Simulation summary

Crystal & Symmetry & Case & experiment & Functional & Calculated bandgap [eV] \\
\hline
In2CuAgS4 & No. 82 & - & - & GW (G0W0 from r2SCAN) & 1.1 \\
AuPtSbO6 & No. 15 & - & - & HSE06 hybrid DFT & 1.3 \\
Rb2CuO2Cl4 & No. 139 & - & - & HSE06 hybrid DFT & 2.9 \\
CrLa3N5 & No. 140 & - & - & GW (G0W0 from r2SCAN) & 1.1 \\
Rh2S3 & No. 60 & - & band gap 0.8 eV (orthorhombic, thermal gap) & GW (G0W0 from r2SCAN) & 0.8 \\
VNa3B6O13 & No. 19 & on the r2SCAN structure & - & G0W0 from HSE06 & 6.8 \\
Sc2Cu2Sr3O5S2 & No. 139 & on the r2SCAN structure & optical gap 3.1 eV (polycrystal, direct, bulk sample) & G0W0 from PBE & 3.2 \\
Cu3NbTeSe3 & R3m & - & - & GW (G0W0 from r2SCAN) & 2.0 \\